SiH₂I₂* on CsCl-structured RuSi(110), Ru/Si-terminated, precovered with 5.1 I nm⁻², lateral cell area: 0.97 nm² by optB88-vdW//rev-vdW-DF2 (remark: the same calculation in rev-vdW-DF2 missed its lab check on clean surfaces; it may split as it lands; it binds differently on the clean surface) => ΔE_ads relative to the clean surface (positive = weaker adsorption) 1.12 eV
AlI3 adsorbed on Al/Ir-terminated IrAl(110) precovered with 2.9 CH2CHCH2 per nm², 1.02 nm² cell by RPBE//rev-vdW-DF2 (remark: the same calculation in rev-vdW-DF2 missed its lab check on clean surfaces; it may split as it lands) => ΔE_ads relative to the clean surface (positive = weaker adsorption) 1.34 eV
IrCp(CO)2 adsorbed on Ir(211) precovered with 7.7 O per nm², 1.82 nm² cell by rev-vdW-DF2 (remark: this method missed its lab check on clean surfaces; an adsorbed state may be short-lived; an adsorbate's ring lies on the surface, and has nearly left its metal; a pose with a barely broken bond is lower; it may split as it lands) => ΔE_ads relative to the clean surface (positive = weaker adsorption) 2.77 eV
H₂ adsorbed on the Mo(321) surface with 2.4 preadsorbed Cp ligands per nm², lateral cell area: 1.67 nm² by r2SCAN+rVV10//rev-vdW-DF2 (remark: the same calculation in rev-vdW-DF2 missed its lab check on clean surfaces; it may split as it lands; the layer has a lower arrangement that the search missed; the clean surface's cell may differ in width) => ΔE_ads relative to the clean surface (positive = weaker adsorption) 0.01 eV
AlH(CH3) adsorbed on Al-terminated θ-CuAl2(001) precovered with 3.8 (Cp) per nm², lateral cell area: 1.83 nm² by optB88-vdW//rev-vdW-DF2 (remark: the same calculation in rev-vdW-DF2 missed its lab check on clean surfaces; the surface itself rearranges; an adsorbed state may be short-lived; the search may have missed a lower arrangement of the layer; the clean surface's cell may differ in width) => ΔE_ads relative to the clean surface (positive = weaker adsorption) 1.28 eV
NH₂NH adsorbate on Ru(0001) predosed with 1.3 hfac per square nanometre, 1.59 nm² cell, hfac: hexafluoroacetylacetonate by RPBE//rev-vdW-DF2 (remark: the same calculation in rev-vdW-DF2 missed its lab check on clean surfaces; the clean surface's cell may differ in width) => ΔE_ads relative to the clean surface (positive = weaker adsorption) -0.33 eV
SiH₂I adsorbed on Ni/Si-terminated NiSi(111) precovered with 1.3 iPr-amd per nm², 1.54 nm² cell, iPr-amd: N,N'-diisopropylacetamidinate by RPBE//rev-vdW-DF2 (remark: the same calculation in rev-vdW-DF2 missed its lab check on clean surfaces; the clean surface's cell may differ in width) => ΔE_ads relative to the clean surface (positive = weaker adsorption) 0.59 eV
Ni(EtCp)2 adsorbed on Al/Ni-terminated NiAl(110) precovered with 1.8 CH3CH(CH2)CH3 per nm², 1.64 nm² cell by RPBE//rev-vdW-DF2 (remark: the same calculation in rev-vdW-DF2 missed its lab check on clean surfaces; it binds differently on the clean surface) => ΔE_ads relative to the clean surface (positive = weaker adsorption) 0.11 eV
Si₂H₆ on the Si-terminated (110) surface of Mo₃Si precovered with 5.9 I/nm², lateral cell area: 1.35 nm² by optB88-vdW//rev-vdW-DF2 (remark: the same calculation in rev-vdW-DF2 missed its lab check on clean surfaces; it may split as it lands; an adsorbate has partly split; it binds differently on the clean surface) => ΔE_ads relative to the clean surface (positive = weaker adsorption) 1.17 eV
SiH₃Cl adsorbate on the Si termination of NbSi₂(101̄2) with an existing CH₃ adlayer (7.8 CH₃ nm⁻²), lateral cell area: 1.53 nm² by RPBE//rev-vdW-DF2 (remark: the same calculation in rev-vdW-DF2 missed its lab check on clean surfaces; the surface itself rearranges; the layer rearranges into a higher form than its reference, and a lower one may exist; an adsorbed state may be short-lived; may include a further rebuilding of the surface) => ΔE_ads relative to the clean surface (positive = weaker adsorption) 0.87 eV
atomic I adsorbed on Co/Si-terminated CoSi(100) precovered with 2.6 acac per nm², 1.56 nm² cell, acac: acetylacetonate by rev-vdW-DF2 (remark: this method missed its lab check on clean surfaces; the layer rearranges into a higher form than its reference, and a lower one may exist; the clean surface's cell may differ in width) => ΔE_ads relative to the clean surface (positive = weaker adsorption) 0.47 eV
CoCl adsorbed on Al/Co-terminated CoAl(110) precovered with 6.6 Cl per nm², 0.91 nm² cell by r2SCAN+rVV10//rev-vdW-DF2 (remark: the same calculation in rev-vdW-DF2 missed its lab check on clean surfaces; the energy of spin polarization is rev-vdW-DF2's; the program warned about an electronic state; the slab's lower magnetic state isn't used) => ΔE_ads relative to the clean surface (positive = weaker adsorption) 1.03 eV
SiH₂I₂ on the Si-terminated (111) surface of NiSi₂ precovered with 15.6 Ni/nm², lateral cell area: 1.15 nm² by optB88-vdW//rev-vdW-DF2 (remark: the same calculation in rev-vdW-DF2 missed its lab check on clean surfaces; an adsorbed state may be short-lived; it may split as it lands; it binds differently on the clean surface) => ΔE_ads relative to the clean surface (positive = weaker adsorption) -1.76 eV
HI adsorbed on (112)-oriented, Si-terminated tetragonal WSi₂ after prior adsorption of 14.5 F atoms/nm², lateral cell area: 1.24 nm² by r2SCAN+rVV10//rev-vdW-DF2 (remark: the same calculation in rev-vdW-DF2 missed its lab check on clean surfaces; the surface itself rearranges; the layer rearranges into a lower form than its reference; an adsorbed state may be short-lived; the layer has a lower arrangement that the search missed; may include a further rebuilding of the surface) => ΔE_ads relative to the clean surface (positive = weaker adsorption) 0.08 eV
SiH₃SiH₂ adsorbate on the Si termination of TaSi₂(101̄2) with an existing CH₃ adlayer (7.9 CH₃ nm⁻²), lateral cell area: 1.53 nm² by RPBE//rev-vdW-DF2 (remark: the same calculation in rev-vdW-DF2 missed its lab check on clean surfaces; the surface itself rearranges; the layer rearranges into a higher form than its reference, and a lower one may exist; an adsorbed state may be short-lived; the layer has a lower arrangement that the search missed; the clean surface was searched harder than the layer) => ΔE_ads relative to the clean surface (positive = weaker adsorption) 1.14 eV
PF₃ adsorbed on Si-terminated RhSi(011) (MnP type, axes b < a < c) carrying 15.2 preadsorbed Si per nm², lateral cell area: 1.58 nm² by r2SCAN+rVV10//rev-vdW-DF2 (remark: the same calculation in rev-vdW-DF2 missed its lab check on clean surfaces; it binds differently on the clean surface) => ΔE_ads relative to the clean surface (positive = weaker adsorption) 1.09 eV